{"compound": "aluminium trichloride (AlCl₃)", "space_group": "C2/m", "system": "+1.5% biaxial strain parallel to (001), zero out-of-plane strain", "method": "PBE+D3(BJ)", "static dielectric constant": 5.8}
{"compound": "GaAl₂P₂As", "space_group": "P3m1", "method": "GW (G₀W₀@PBE)", "calculated band gap [eV]": 2.07}